Simulation summary

Tl₂SiSe₃ (P1̄, no. 2) / DFT (r2SCAN) / computed widest gap near the Fermi level 1.900 eV / computed gap between filled and empty levels 1.900 eV [experimental value: Tl2SiSe3 (phase not stated): band gap 2.1 eV]
cotunnite HfO2 (Pnma), P substituting for O (3-fold site), 1 in 16 / r2SCAN+D3(BJ)-ATM (remark: doubtful) / computed widest gap near the Fermi level 1.081 eV [experimental value: HfO2 (phase not stated): band gap 6.0 eV (gate dielectric)]